DFT results

gas-phase electron-impact dissociative ionization GeH2Br2 + e⁻ → H⁺ + GeHBr2 + 2e⁻
functional: CCSD(T)//ωB97X-D3(BJ)
remark: not checked against measurements
thermochemical threshold at 0 K: 17.00 eV

hydroxyl-covered monoclinic HfO2(-111) with OH densities of 2.3 nm⁻² (terminal) and 2.3 nm⁻² (bridging), Hf atom (bonded to 4 Br, and to 2 O of the surface) of intact adsorbed HfBr4, coverage 0.76 × 10¹⁴ cm⁻²
functional: r²SCAN ΔSCF on r²SCAN+rVV10 geometries
remark: its lab check passed, but had no case like this; its calibration, in a metal, may not carry over; at best metastable, as a reacted form is lower; a bond of the surface opens; less sure for a transition metal in a compound
Hf 4f7/2 core-level binding energy (CLBE, from the surface's pre-adsorption vacuum level, aligned to one measured peak): 22.10 eV